| Crystal | Symmetry | Method | Result |
|---|---|---|---|
| ordered Cs<sub>0.4</sub>Na<sub>0.6</sub>Cl | #71 | r2SCAN+rVV10 | computed least direct gap 4.89 eV |
| cubic perovskite AgF<sub>3</sub>Ni | - | DFT-HSE06 | computed least direct gap 3.70 eV |
| BaCl2F8 | I-4 | DFT-HSE06 | computed least direct gap 5.52 eV; computed band gap with spin-orbit coupling 5.49 eV |
| C14H18N4 | Pc | DFT-HSE06 | computed least direct gap 3.67 eV; computed band gap with spin-orbit coupling 3.62 eV |